Computed values

1. Cu2 S4 Si1 Sr1 (100) (I-42m), 6.1 Å thick film: DFT-HSE06 specific surface energy 0.3 J/m2
2. HfSe3 (P21/m), sheet, 3 layers: HSE06+D3 computed direct band gap 1.343 eV